DFT results

diamond cubic Si (space group Fd-3m), Tl on Si's site, charge 0, spin 1/2, about C3v symmetry, nucleus: Si with 3 Si at 2.33 Å and 1 Tl at 2.64 Å, with the most spin by DFT-HSE06 (remark: probably depends on the cell's size; the isotropic part lacks core polarization) => ²⁹Si isotropic hyperfine coupling constant -38.4 MHz, anisotropic part b of the silicon-29 hyperfine interaction (where A∥ = a + 2b) -27.9 MHz
4H-SiC (space group P6₃mc), pair made of a N atom occupying a C lattice site and a missing Si atom (N_C–V_Si), 4H polytype, charge -2, spin 1/2, on the hexagonal site of C and the quasi-cubic site of Si, about C1 symmetry, nucleus: Si with 4 C at 1.83 to 1.90 Å, 1.83 Å from the atom with the most spin, the higher in isotropic coupling's size of 2 such by r2SCAN on HSE06 geometries (remark: the isotropic part lacks core polarization) => ²⁹Si isotropic hyperfine coupling constant 31.8 MHz, anisotropic part b of the silicon-29 hyperfine interaction (where A∥ = a + 2b) 0.55 MHz